Computed values

crystal  method  remark  Δ‡H at 298 K (singlet PES, referenced to separated reactants) [kJ mol⁻¹]
the gas-phase protolysis MoHCp(CO)3 + HCl → MoCpCl(CO)3 + H2  PBE0-D3(BJ)//ωB97X-D3(BJ)  the same calculation in ωB97M-V missed its lab check on activation energies  142.4
the gas-phase protolysis TaBr3I2 + HI → TaBr2I3 + HBr  CCSD(T)//ωB97X-D3(BJ)  the same calculation in ωB97M-V missed its lab check on activation energies; its basis overbinds saddles with such heavy atoms, so the barrier is probably too low  13.7